Relaxed structures from a DFT study of interstitial O near the interface of amorphous Al2O3 on amorphous SiO2

They can include metastable forms and reference structures, such as a clean host or a free molecule. Learned potentials proposed many of the starting structures, and made any amorphous part.

A periodic cell (Al52O149Si35, charge +2), relaxed in r2SCAN:
236
Lattice="11 0 0 0 11 0 0 0 24.3453" pbc="T T T"
Al 2.38 8.479 0.034
Al 5.397 1.039 0.117
Al 2.497 2.915 0.093
O 2.869 6.385 0.198
Si 7.107 7.479 0.224
O 1.021 1.978 0.301
O 4.172 8.798 0.304
O 4.109 2.213 0.447
Si 8.863 5.22 0.409
Al 5.954 4.882 0.565
O 2.326 10.355 0.573
Al 0.795 0.249 0.719
Al 10.504 2.848 0.776
O 7.609 4.393 1.102
O 9.505 1.52 1.181
O 6.051 6.601 1.16
Al 9.831 7.806 1.22
O 8.078 8.373 1.219
Al 3.788 10.09 1.575
O 5.11 0.241 1.718
O 2.605 3.669 1.741
O 9.474 6.099 1.663
O 1.871 8.058 1.686
Al 2.362 6.376 1.911
Al 4.161 2.966 2.138
O 5.397 4.162 2.057
O 10.874 3.562 2.369
Al 8.477 1.29 2.526
O 0.579 10.894 2.479
O 10.506 8.561 2.59
Al 7.391 9.126 2.81
O 7.467 10.869 2.765
Al 10.302 5.181 2.945
O 1.145 5.552 2.874
Al 5.41 6.817 2.901
Al 1.244 9.237 2.86
Al 7.084 4.143 2.961
O 5.785 8.498 2.958
O 7.066 2.313 3.066
Al 5.904 0.895 3.24
Al 1.491 3.696 3.154
O 3.661 6.462 3.17
O 3.042 9.927 3.156
O 4.391 2.028 3.607
O 8.725 4.445 3.656
Al 0.272 0.892 3.894
O 9.553 1.381 3.944
O 1.604 2.023 3.89
O 6.343 5.637 3.914
O 8.371 8.399 4.062
O 10.154 6.284 4.311
Al 10.18 8.032 4.309
O 2.713 4.098 4.411
O 0.958 8.582 4.497
Al 3.845 10.307 4.664
O 5.526 10.868 4.66
Al 3.023 5.775 4.757
Al 3.126 2.356 4.956
Al 9.1 5.202 5.325
Al 9.363 2.36 5.399
O 10.824 3.325 5.387
O 0.205 10.92 5.434
O 2.965 0.554 5.574
O 3.542 8.819 5.591
Al 6.198 5.958 5.749
O 4.386 5.718 5.812
Al 7.854 8.232 5.768
Al 1.858 8.352 5.946
O 8.35 3.661 6.031
O 7.985 6.407 5.992
O 1.973 6.604 6.076
O 6.079 7.746 6.131
O 7.952 10.049 6.087
Al 6.483 0.044 6.196
O 9.824 8.36 6.159
Al 9.672 10.423 6.434
Al 1.565 0.172 6.558
O 6.562 1.686 6.584
O 3.496 2.976 6.65
O 9.463 1.237 6.734
O 10.281 5.481 6.688
Al 4.704 8.538 6.872
Al 10.954 3.917 7.013
O 6.08 4.613 7.014
Al 7.094 3.191 7.15
O 5.573 10.017 7.234
Al 4.314 4.548 7.25
O 1.65 9.534 7.32
O 1.524 4.239 7.65
Al 9.812 6.946 7.561
O 1.232 1.473 7.679
Al 1.815 5.955 7.775
Al 2.49 2.809 8.238
O 10.095 10.49 8.182
Al 10.485 1.317 8.336
O 3.499 5.86 8.318
O 10.095 3.115 8.361
O 0.456 6.986 8.394
O 8.757 8.134 8.488
O 3.95 8.77 8.498
O 8.718 5.693 8.699
O 4.205 3.582 8.938
O 7.33 3.309 8.951
Al 2.379 9.405 8.988
Al 5.67 9.623 8.967
Al 8.912 9.718 9.229
Al 8.955 4.055 9.338
Al 7.722 6.995 9.32
O 7.286 10.37 9.342
O 6.174 7.882 9.479
O 5.018 0.128 9.695
Al 5.778 3.635 9.806
O 1.867 2.749 9.92
O 2.383 10.885 9.937
Al 3.63 5.319 10.119
O 10.791 1.052 10.179
O 1.685 5.456 10.158
Al 0.638 6.896 10.173
O 5.531 5.274 10.347
O 1.829 8.235 10.284
Al 6.622 0.653 10.507
Al 1.542 1.262 10.807
O 9.494 9.894 10.844
O 8.245 1.238 10.92
O 9.755 4.168 10.887
Al 5.765 6.961 11.046
O 5.867 2.414 11.093
O 7.714 6.728 11.056
O 3.92 6.879 11.062
O 10.255 7.257 11.085
Al 3.968 10.843 11.078
Si 9.612 0.446 11.216
Al 1.433 3.973 11.265
Si 2.863 7.996 11.601
O 3.248 4.164 11.666
O 3.619 9.341 11.852
O 5.754 10.934 11.934
O 3.038 1.004 12.035
Si 8.999 7.071 12.046
O 0.888 2.401 12.185
O 7.548 3.997 12.21
Si 9.126 4.312 12.379
O 5.922 7.912 12.517
Si 6.382 2.988 12.583
O 0.842 4.998 12.603
O 10.132 0.666 12.732
O 1.946 7.394 12.772
O 9.196 5.796 13.007
O 8.525 8.298 13.005
Si 10.744 2.054 13.325
O 5.256 3.901 13.3
Si 3.648 4.035 13.26
O 9.686 3.243 13.418
Si 6.015 0.287 13.491
O 6.789 1.719 13.511
Si 7.004 8.524 13.493
Si 1.597 6.01 13.588
Si 3.166 1.109 13.675
O 3.064 2.695 13.985
O 3.027 5.32 14.032
O 6.832 10.027 14.084
O 4.575 0.495 14.179
O 2.027 0.2 14.361
O 0.673 6.405 14.839
O 0.157 1.83 14.862
O 6.703 7.543 14.872
Si 1.019 0.655 15.553
O 7.585 7.981 15.83
O 0.077 10.485 16.115
Si 0.043 6.519 16.311
O 9.759 5.547 16.55
O 10.509 8.02 16.597
O 1.929 1.225 16.742
Si 10.757 9.443 17.309
O 1.174 6.13 17.383
O 5.521 7.142 17.352
Si 6.971 7.806 17.422
O 8.247 1.139 17.789
O 1.628 3.583 17.755
O 3.175 8.011 17.794
O 7.059 9.375 17.84
O 8.318 3.969 18.044
Si 8.97 5.463 17.965
Si 1.877 2.042 18.118
O 7.911 6.698 18.074
O 3.509 5.441 18.248
O 9.494 9.906 18.203
Si 1.923 5.063 18.32
Si 4.233 6.893 18.297
O 0.944 9.327 18.376
Si 8.063 10.602 18.393
Si 8.114 2.51 18.724
Si 2.415 8.959 18.85
O 3.278 1.901 18.919
O 3.293 10.294 18.976
O 0.74 1.356 19.082
O 9.961 5.85 19.169
O 6.606 2.351 19.32
O 1.327 5.103 19.837
O 4.687 7.17 19.841
Si 3.47 0.607 19.879
O 7.426 10.89 19.868
O 9.148 2.411 19.988
O 2.364 8.178 20.274
Si 6.429 1.108 20.355
O 4.933 0.585 20.482
Si 10.89 5.557 20.456
Si 0.796 1.076 20.694
O 2.324 0.644 21.045
Si 3.652 7.557 21.043
O 10.698 0.028 21.235
O 9.98 4.54 21.325
O 0.392 2.446 21.445
Si 9.853 2.956 21.352
O 0.173 6.726 21.491
O 6.782 1.659 21.808
O 3.315 6.272 21.939
O 4.329 8.693 21.975
O 9.895 8.815 22.148
Si 9.966 10.372 22.537
Si 0.078 7.819 22.649
O 9.064 2.445 22.674
O 8.466 10.922 22.804
O 1.544 8.448 22.895
Si 7.851 1.407 22.98
O 2.465 4.111 23.236
Si 3.4 5.41 23.295
Si 5.052 9.22 23.292
O 5.172 10.792 23.317
O 6.446 8.409 23.475
O 4.938 4.961 23.57
O 8.007 6.307 23.86
O 10.762 10.5 23.927
O 10.603 7.346 24.12
O 9.994 4.262 24.236
O 7.004 1.669 24.333

A periodic cell (Al52O149Si35, charge +2), relaxed in r2SCAN:
236
Lattice="11 0 0 0 11 0 0 0 24.3453" pbc="T T T"
Al 2.405 8.388 0.03
Al 5.357 1 0.122
Al 2.501 2.902 0.127
O 2.876 6.345 0.177
Si 7.121 7.409 0.228
O 1.048 1.941 0.356
Si 8.892 5.146 0.392
O 4.205 8.7 0.358
O 4.075 2.159 0.498
Al 5.995 4.808 0.561
O 2.383 10.28 0.584
Al 0.887 0.202 0.744
Al 10.524 2.801 0.819
O 7.649 4.341 1.129
O 9.453 1.53 1.182
O 6.063 6.535 1.162
Al 9.842 7.764 1.207
O 8.084 8.302 1.234
O 9.547 6.036 1.624
Al 3.839 10.008 1.599
O 5.138 0.195 1.732
O 1.863 7.981 1.679
O 2.628 3.692 1.767
Al 2.384 6.301 1.911
O 5.433 4.105 2.062
Al 4.169 2.941 2.167
O 10.906 3.531 2.39
O 0.62 10.849 2.493
Al 8.506 1.253 2.566
O 10.518 8.516 2.583
Al 7.409 9.083 2.816
O 7.495 10.827 2.776
O 1.172 5.521 2.924
Al 5.431 6.766 2.895
Al 1.264 9.176 2.855
Al 7.117 4.102 2.974
Al 10.323 5.147 2.961
O 5.802 8.451 2.96
O 7.094 2.27 3.098
Al 1.512 3.665 3.196
O 3.684 6.416 3.165
O 3.067 9.858 3.17
Al 5.927 0.859 3.251
O 4.418 1.994 3.629
O 8.754 4.406 3.672
Al 0.321 0.848 3.911
O 1.646 1.984 3.906
O 6.369 5.602 3.919
O 9.601 1.342 3.967
O 8.393 8.376 4.076
O 10.169 6.256 4.318
Al 10.198 7.998 4.312
O 2.744 4.061 4.446
O 0.976 8.543 4.5
Al 3.869 10.271 4.671
O 5.552 10.818 4.664
Al 3.042 5.747 4.761
Al 3.167 2.329 4.99
Al 9.136 5.169 5.343
Al 9.407 2.343 5.413
O 10.855 3.325 5.392
O 0.251 10.881 5.453
O 3.006 0.524 5.596
O 3.571 8.791 5.614
Al 6.226 5.934 5.75
O 4.413 5.697 5.808
Al 7.886 8.206 5.783
Al 1.882 8.326 5.95
O 8.013 6.378 5.996
O 8.378 3.632 6.053
O 1.992 6.581 6.092
O 7.985 10.026 6.102
Al 6.511 0.019 6.197
O 6.115 7.718 6.176
O 9.846 8.328 6.18
Al 9.705 10.409 6.437
Al 1.605 0.142 6.577
O 6.562 1.661 6.562
O 9.505 1.217 6.748
O 3.546 2.952 6.699
O 10.304 5.465 6.723
Al 4.739 8.525 6.894
Al -0.001 3.91 7.014
O 6.106 4.598 7.032
Al 7.096 3.155 7.131
Al 4.34 4.554 7.259
O 1.698 9.502 7.343
O 5.611 10.001 7.254
Al 9.823 6.925 7.58
O 1.274 1.445 7.699
O 1.562 4.228 7.675
Al 1.848 5.946 7.794
Al 2.52 2.795 8.246
O 10.129 10.457 8.188
Al 10.52 1.289 8.333
O 3.546 5.897 8.316
O 10.149 3.094 8.37
O 0.469 6.954 8.443
O 8.762 8.103 8.523
O 4.019 8.761 8.535
O 8.695 5.681 8.724
O 7.357 3.262 8.943
O 4.249 3.655 9.002
Al 2.444 9.391 9.002
Al 5.707 9.641 8.995
Al 8.922 9.704 9.212
Al 8.967 4.033 9.273
O 7.326 10.414 9.326
Al 7.714 6.975 9.369
O 6.232 7.936 9.645
O 5.061 0.148 9.724
Al 5.842 3.663 9.827
O 1.929 2.712 9.94
O 2.438 10.854 9.97
Al 3.724 5.33 10.103
O 10.831 0.993 10.185
O 1.774 5.434 10.171
Al 0.733 6.868 10.202
O 1.915 8.21 10.291
O 5.669 5.317 10.383
Al 6.675 0.664 10.527
Al 1.586 1.221 10.818
O 9.49 9.817 10.848
O 9.733 4.173 10.851
O 8.308 1.216 10.974
O 5.93 2.447 11.126
O 7.855 6.777 11.132
O 4.007 6.852 11.123
Al 4.031 10.833 11.117
Si 9.657 0.373 11.22
Al 5.84 6.995 11.215
O 10.423 7.217 11.245
Al 1.536 3.944 11.271
Si 2.941 7.981 11.613
O 3.312 4.154 11.708
O 3.72 9.309 11.868
O 5.81 10.946 11.953
O 3.074 0.966 12.084
Si 9.087 7.27 12.062
O 0.935 2.363 12.19
O 7.555 4.045 12.301
Si 9.141 4.136 12.318
Si 6.39 2.994 12.635
O 0.84 4.958 12.581
O 10.224 0.565 12.725
O 1.994 7.369 12.751
O 6.074 7.785 12.767
O 9.281 5.742 13.047
O 8.629 8.269 13.201
Si 10.812 1.957 13.323
Si 3.672 4.027 13.31
O 9.72 3.137 13.382
O 5.282 3.911 13.365
Si 6.093 0.272 13.515
O 6.84 1.729 13.534
Si 1.599 5.993 13.549
Si 3.233 1.091 13.722
Si 7.089 8.448 13.817
O 3.101 2.678 14.019
O 2.998 5.298 14.063
O 6.932 10.052 14.111
O 4.652 0.494 14.203
O 8.689 5.711 14.265
O 2.12 0.198 14.46
O 0.587 6.443 14.707
O 0.165 1.75 14.868
O 7.016 7.76 15.264
Si 1.065 0.631 15.617
Si 10.981 6.563 16.186
O 0.223 10.385 16.151
O 9.82 5.433 16.44
O 10.316 8.011 16.438
O 1.843 1.308 16.829
Si 6.856 7.864 16.865
O 1.16 6.286 17.231
O 5.399 7.299 17.248
O 7.086 9.432 17.315
Si 10.675 9.356 17.271
O 7.806 6.734 17.534
O 8.149 1.193 17.601
O 1.728 3.754 17.645
Si 8.82 5.516 17.752
O 8.18 4.017 17.932
O 3.209 8.351 17.925
Si 1.882 2.235 18.131
O 9.439 9.986 18.071
Si 7.959 10.601 18.09
Si 1.879 5.247 18.227
O 3.426 5.709 18.261
Si 4.217 7.135 18.301
O 0.712 8.976 18.429
Si 7.996 2.524 18.584
O 3.308 2.016 18.867
O 9.757 6.052 18.965
Si 2.2 9.008 18.997
O 0.747 1.758 19.213
O 6.512 2.293 19.226
O 2.594 10.529 19.27
O 7.287 10.781 19.565
O 1.121 5.249 19.67
O 9.046 2.452 19.843
Si 3.326 0.792 19.933
O 4.72 7.278 19.85
O 4.826 0.391 20.23
Si 6.321 0.958 20.152
Si 10.689 5.742 20.264
O 2.326 8.114 20.343
Si 0.802 1.413 20.813
O 9.743 4.715 21.066
Si 3.656 7.521 21.058
O 2.383 1.242 21.201
Si 9.57 3.145 21.224
O 10.971 0.115 21.282
O 10.997 6.855 21.356
O 0.055 2.606 21.607
O 6.612 1.364 21.662
O 3.352 6.187 21.902
O 4.274 8.626 22.061
O 9.909 8.985 22.11
O 8.54 2.869 22.435
Si 10.099 10.527 22.529
Si 0.006 7.88 22.589
O 8.677 0.256 22.716
Si 7.704 1.535 22.82
O 1.509 8.374 22.918
O 2.471 4.067 23.242
Si 3.42 5.356 23.282
Si 5.057 9.148 23.34
O 5.136 10.72 23.361
O 6.469 8.359 23.484
O 4.949 4.899 23.584
O 7.995 6.22 23.861
O 10.468 7.362 24.023
O 10.816 10.512 23.963
O 6.886 1.741 24.195
O 10.01 4.169 24.206

A periodic cell (Al52O149Si35, charge +2), relaxed in r2SCAN:
236
Lattice="11 0 0 0 11 0 0 0 24.3453" pbc="T T T"
Al 2.405 8.387 0.03
Al 5.357 0.999 0.123
Al 2.501 2.902 0.127
O 2.876 6.344 0.177
Si 7.121 7.408 0.228
O 1.049 1.94 0.356
Si 8.893 5.146 0.392
O 4.206 8.699 0.36
O 4.075 2.158 0.498
Al 5.995 4.807 0.561
O 2.384 10.279 0.584
Al 0.887 0.202 0.744
Al 10.525 2.8 0.819
O 7.649 4.34 1.129
O 9.453 1.529 1.182
O 6.063 6.535 1.162
Al 9.841 7.763 1.207
O 8.084 8.301 1.234
O 9.548 6.035 1.624
Al 3.839 10.007 1.6
O 5.138 0.194 1.733
O 1.863 7.98 1.679
O 2.628 3.691 1.767
Al 2.384 6.3 1.911
O 5.433 4.104 2.062
Al 4.169 2.94 2.168
O 10.906 3.53 2.39
O 0.621 10.848 2.493
Al 8.507 1.252 2.566
O 10.518 8.516 2.584
Al 7.409 9.083 2.816
O 7.495 10.827 2.776
O 1.172 5.52 2.924
Al 5.431 6.765 2.896
Al 1.264 9.175 2.855
Al 7.117 4.101 2.974
Al 10.323 5.147 2.961
O 5.802 8.45 2.961
O 7.094 2.269 3.099
Al 1.512 3.664 3.197
O 3.684 6.415 3.165
O 3.067 9.857 3.171
Al 5.927 0.859 3.252
O 4.418 1.993 3.63
O 8.754 4.405 3.671
Al 0.322 0.847 3.911
O 1.646 1.984 3.907
O 6.369 5.601 3.919
O 9.602 1.341 3.967
O 8.393 8.375 4.077
O 10.17 6.255 4.319
Al 10.198 7.997 4.313
O 2.744 4.061 4.446
O 0.976 8.542 4.501
Al 3.87 10.27 4.672
O 5.553 10.817 4.665
Al 3.042 5.746 4.761
Al 3.167 2.329 4.99
Al 9.136 5.168 5.343
Al 9.407 2.342 5.413
O 10.855 3.325 5.391
O 0.251 10.88 5.453
O 3.006 0.523 5.596
O 3.571 8.79 5.615
Al 6.226 5.933 5.75
O 4.414 5.697 5.808
Al 7.886 8.205 5.784
O 8.013 6.377 5.996
Al 1.882 8.325 5.95
O 8.378 3.631 6.053
O 1.992 6.58 6.093
O 7.985 10.025 6.103
Al 6.511 0.018 6.197
O 6.115 7.717 6.176
O 9.846 8.327 6.18
Al 9.705 10.408 6.437
Al 1.606 0.141 6.576
O 6.562 1.66 6.563
O 9.505 1.216 6.748
O 3.547 2.951 6.699
O 10.304 5.465 6.724
Al 4.739 8.523 6.894
Al 0 3.91 7.013
O 6.106 4.597 7.031
Al 7.096 3.155 7.131
Al 4.341 4.553 7.258
O 1.698 9.502 7.343
O 5.611 9.999 7.254
Al 9.824 6.924 7.58
O 1.274 1.444 7.698
O 1.563 4.228 7.674
Al 1.849 5.945 7.795
Al 2.521 2.794 8.246
O 10.13 10.456 8.188
Al 10.52 1.288 8.333
O 3.546 5.896 8.316
O 10.15 3.094 8.369
O 0.468 6.954 8.443
O 8.762 8.102 8.523
O 4.019 8.76 8.535
O 8.695 5.681 8.724
O 7.358 3.262 8.943
O 4.25 3.654 9.001
Al 2.444 9.391 9.002
Al 5.707 9.641 8.995
Al 8.922 9.704 9.211
Al 8.968 4.033 9.272
O 7.326 10.413 9.326
Al 7.714 6.975 9.368
O 6.231 7.936 9.645
O 5.061 0.148 9.724
Al 5.843 3.663 9.827
O 1.929 2.712 9.939
O 2.438 10.854 9.97
Al 3.725 5.33 10.102
O 10.831 0.993 10.185
O 1.774 5.434 10.169
Al 0.733 6.868 10.202
O 1.914 8.21 10.291
O 5.669 5.317 10.382
Al 6.675 0.664 10.526
Al 1.586 1.221 10.818
O 9.49 9.817 10.848
O 9.735 4.173 10.85
O 8.308 1.216 10.973
O 5.929 2.447 11.125
O 7.855 6.779 11.132
O 4.007 6.853 11.123
Al 4.031 10.833 11.117
Si 9.657 0.373 11.22
Al 5.84 6.995 11.214
O 10.422 7.217 11.246
Al 1.536 3.945 11.27
Si 2.941 7.981 11.613
O 3.313 4.154 11.707
O 3.72 9.309 11.869
O 5.81 10.946 11.953
O 3.074 0.966 12.084
Si 9.087 7.27 12.062
O 0.935 2.363 12.189
O 7.556 4.044 12.296
Si 9.142 4.136 12.317
Si 6.39 2.994 12.634
O 0.84 4.958 12.58
O 10.224 0.565 12.724
O 1.994 7.369 12.751
O 6.074 7.785 12.767
O 9.28 5.742 13.047
O 8.629 8.269 13.202
Si 10.812 1.957 13.322
Si 3.672 4.028 13.309
O 9.72 3.137 13.382
O 5.283 3.913 13.363
Si 6.094 0.272 13.514
O 6.84 1.73 13.533
Si 1.599 5.993 13.549
Si 3.234 1.091 13.721
Si 7.089 8.448 13.817
O 3.103 2.679 14.019
O 2.998 5.298 14.062
O 6.933 10.052 14.11
O 4.653 0.493 14.203
O 8.688 5.71 14.265
O 2.121 0.199 14.461
O 0.585 6.443 14.707
O 0.165 1.75 14.867
O 7.014 7.762 15.264
Si 1.065 0.632 15.617
Si 10.979 6.564 16.185
O 0.224 10.386 16.151
O 9.817 5.436 16.44
O 10.315 8.013 16.438
O 1.842 1.309 16.831
Si 6.854 7.868 16.866
O 1.157 6.287 17.231
O 5.396 7.302 17.249
O 7.084 9.436 17.314
Si 10.674 9.358 17.27
O 7.804 6.738 17.535
O 8.146 1.197 17.601
O 1.727 3.756 17.644
Si 8.818 5.518 17.753
O 8.177 4.02 17.933
O 3.207 8.354 17.926
Si 1.882 2.236 18.132
O 9.437 9.989 18.069
Si 7.957 10.605 18.09
Si 1.877 5.248 18.227
O 3.424 5.712 18.261
Si 4.215 7.138 18.302
O 0.71 8.977 18.43
Si 7.993 2.527 18.585
O 3.307 2.017 18.867
O 9.756 6.055 18.965
Si 2.197 9.01 18.998
O 0.746 1.762 19.214
O 6.51 2.296 19.229
O 2.59 10.531 19.274
O 7.285 10.784 19.565
O 1.118 5.25 19.67
O 9.044 2.455 19.843
Si 3.324 0.795 19.934
O 4.718 7.28 19.851
O 4.825 0.392 20.231
Si 6.32 0.96 20.153
Si 10.687 5.744 20.264
O 2.324 8.116 20.344
Si 0.801 1.417 20.814
O 9.74 4.717 21.066
Si 3.654 7.522 21.059
O 2.383 1.247 21.203
Si 9.568 3.147 21.224
O 10.973 0.116 21.282
O 10.996 6.856 21.356
O 0.052 2.607 21.608
O 6.61 1.364 21.663
O 3.35 6.187 21.902
O 4.271 8.626 22.064
O 9.91 8.987 22.11
O 8.537 2.871 22.435
Si 10.099 10.528 22.528
Si 0.005 7.881 22.59
O 8.678 0.259 22.716
Si 7.704 1.536 22.821
O 1.508 8.374 22.919
O 2.471 4.066 23.242
Si 3.42 5.356 23.282
Si 5.057 9.147 23.34
O 5.137 10.719 23.362
O 6.469 8.358 23.484
O 4.949 4.898 23.584
O 7.995 6.219 23.861
O 10.466 7.362 24.023
O 10.816 10.512 23.963
O 6.887 1.74 24.196
O 10.01 4.168 24.206

A periodic cell (Al52O149Si35, charge +1, net moment 1 μB), relaxed in r2SCAN:
236
Lattice="11 0 0 0 11 0 0 0 24.3453" pbc="T T T"
Al 2.377 8.445 0.03
Al 5.34 1.013 0.102
Al 2.472 2.913 0.124
O 2.868 6.356 0.193
Si 7.117 7.45 0.234
O 1.008 1.958 0.332
O 4.178 8.749 0.288
Si 8.886 5.196 0.414
O 4.055 2.169 0.477
Al 5.976 4.84 0.566
O 2.361 10.323 0.581
Al 0.844 0.223 0.749
Al 10.487 2.826 0.824
O 7.632 4.376 1.115
O 9.417 1.548 1.163
O 6.056 6.567 1.157
Al 9.843 7.796 1.224
O 8.084 8.344 1.231
Al 3.821 10.027 1.59
O 5.128 0.202 1.706
O 9.514 6.08 1.656
O 1.873 8.028 1.684
O 2.608 3.689 1.754
Al 2.37 6.341 1.921
O 5.412 4.12 2.052
Al 4.152 2.951 2.154
O 10.89 3.545 2.394
O 0.604 10.873 2.498
Al 8.49 1.278 2.56
O 10.514 8.543 2.602
Al 7.397 9.108 2.82
O 7.479 10.85 2.774
O 1.162 5.546 2.913
Al 5.417 6.793 2.901
O 5.783 8.481 2.929
Al 1.254 9.204 2.874
Al 7.101 4.123 2.974
Al 10.313 5.163 2.965
O 7.071 2.29 3.085
Al 5.91 0.873 3.243
Al 1.497 3.686 3.183
O 3.672 6.444 3.173
O 3.059 9.886 3.165
O 4.399 1.998 3.609
O 8.736 4.424 3.663
Al 0.302 0.875 3.915
O 1.632 2.003 3.894
O 6.351 5.62 3.907
O 9.582 1.363 3.959
O 8.373 8.379 4.07
O 10.16 6.266 4.324
Al 10.187 8.007 4.325
O 2.739 4.078 4.42
O 0.974 8.545 4.508
Al 3.856 10.281 4.676
O 5.537 10.837 4.661
Al 3.026 5.758 4.773
Al 3.143 2.34 4.975
Al 9.118 5.178 5.341
Al 9.393 2.35 5.418
O 10.845 3.322 5.397
O 0.23 10.892 5.443
O 2.98 0.53 5.585
O 3.552 8.793 5.602
Al 6.212 5.937 5.747
O 4.402 5.703 5.81
Al 7.872 8.211 5.784
O 8.358 3.638 6.035
O 7.994 6.383 5.993
Al 1.867 8.322 5.964
O 1.984 6.58 6.116
O 6.094 7.726 6.138
O 7.965 10.034 6.09
Al 6.493 0.026 6.206
O 9.829 8.341 6.17
Al 9.685 10.412 6.44
Al 1.583 0.146 6.573
O 6.554 1.666 6.586
O 9.482 1.22 6.744
O 3.522 2.957 6.666
O 10.288 5.471 6.713
Al 4.718 8.512 6.882
Al 10.981 3.917 7.019
O 6.096 4.594 7.013
Al 7.101 3.164 7.147
O 5.588 9.989 7.24
Al 4.333 4.54 7.255
O 1.673 9.508 7.336
Al 9.813 6.915 7.6
O 1.256 1.453 7.686
O 1.548 4.228 7.666
Al 1.838 5.94 7.839
Al 2.515 2.796 8.236
O 10.119 10.465 8.182
Al 10.501 1.301 8.333
O 3.543 5.866 8.323
O 10.122 3.102 8.363
O 0.455 6.965 8.441
O 8.755 8.113 8.506
O 3.979 8.743 8.512
O 8.716 5.686 8.737
O 7.355 3.287 8.948
O 4.242 3.599 8.958
Al 2.409 9.378 8.999
Al 5.697 9.605 8.981
Al 8.927 9.702 9.226
Al 8.976 4.038 9.336
O 7.312 10.382 9.309
Al 7.737 6.988 9.39
O 6.208 7.904 9.591
O 5.043 0.118 9.69
Al 5.819 3.633 9.82
O 1.909 2.724 9.921
O 2.411 10.857 9.945
Al 3.7 5.319 10.114
O 10.818 1.024 10.173
O 1.736 5.448 10.151
Al 0.661 6.876 10.224
O 1.872 8.209 10.297
O 5.602 5.274 10.379
Al 6.657 0.64 10.494
Al 1.567 1.236 10.797
O 9.501 9.86 10.843
O 8.279 1.223 10.918
O 9.783 4.151 10.883
O 5.902 2.39 11.093
O 7.764 6.736 11.125
O 3.98 6.858 11.093
Al 4.007 10.824 11.078
Si 9.636 0.409 11.205
Al 5.832 6.952 11.179
O 10.305 7.249 11.179
Al 1.494 3.955 11.258
Si 2.918 7.978 11.603
O 3.308 4.138 11.663
O 3.677 9.32 11.853
O 5.798 10.9 11.918
O 3.074 0.981 12.038
Si 9.037 7.06 12.136
O 0.928 2.368 12.177
O 7.582 3.967 12.213
Si 9.162 4.28 12.375
Si 6.43 2.941 12.584
O 0.904 4.955 12.603
O 10.174 0.621 12.718
O 5.971 7.75 12.744
O 2 7.376 12.771
O 9.246 5.741 13.044
O 8.547 8.216 13.16
Si 10.776 2.015 13.3
O 5.305 3.844 13.319
Si 3.701 4.006 13.256
O 9.713 3.193 13.403
Si 6.069 0.228 13.477
O 6.846 1.667 13.499
Si 1.665 5.975 13.557
Si 3.22 1.091 13.672
Si 7.032 8.395 13.747
O 3.097 2.675 13.988
O 3.096 5.301 14.024
O 6.854 9.984 14.105
O 4.63 0.48 14.166
O 2.097 0.181 14.39
O 0.172 1.778 14.842
O 0.751 6.391 14.808
O 6.907 7.673 15.216
Si 1.043 0.621 15.538
O 0.138 10.405 16.069
Si 0.066 6.496 16.237
O 9.877 5.424 16.495
O 10.42 7.965 16.475
O 1.862 1.212 16.779
Si 6.668 7.431 16.753
O 7.121 10.068 16.99
O 5.301 6.726 17.176
Si 10.73 9.355 17.219
O 1.167 6.214 17.376
O 7.819 6.651 17.51
O 6.643 8.945 17.631
O 8.461 1.376 17.677
O 1.512 3.607 17.71
Si 8.937 5.538 17.807
O 3.225 8.057 17.823
O 8.262 4.083 18.02
O 9.425 9.895 18.034
Si 1.8 2.082 18.115
Si 8.166 10.859 18.154
Si 1.766 5.073 18.332
Si 4.151 6.809 18.302
O 3.344 5.411 18.412
O 0.842 9.135 18.352
Si 8.124 2.64 18.69
O 3.226 1.965 18.879
Si 2.342 8.925 18.865
O 3.017 10.364 19.033
O 0.698 1.438 19.145
O 9.734 6.098 19.099
O 6.599 2.353 19.182
O 7.377 10.888 19.559
O 1.032 5.091 19.775
O 4.713 7.126 19.804
Si 3.389 0.684 19.863
O 9.108 2.492 19.967
Si 6.403 1.074 20.176
O 4.909 0.54 20.291
O 2.377 8.112 20.269
Si 10.655 5.697 20.384
Si 0.78 1.257 20.775
Si 3.685 7.504 21.024
O 2.338 0.885 21.105
O 9.728 4.684 21.239
Si 9.743 3.095 21.342
O 10.751 0.171 21.352
O 0.068 6.808 21.433
O 0.298 2.641 21.46
O 6.778 1.532 21.643
O 3.34 6.221 21.921
O 4.364 8.64 21.952
O 9.914 8.915 22.132
O 8.905 2.575 22.616
Si 0.054 7.872 22.631
Si 9.991 10.446 22.604
O 8.492 0.005 22.841
Si 7.775 1.448 22.902
O 1.553 8.416 22.883
O 2.474 4.08 23.238
Si 3.41 5.379 23.297
Si 5.058 9.181 23.284
O 5.148 10.757 23.296
O 6.464 8.391 23.484
O 4.947 4.928 23.576
O 8.017 6.279 23.866
O 10.77 10.482 24.001
O 10.57 7.373 24.091
O 6.873 1.757 24.2
O 10.018 4.236 24.237
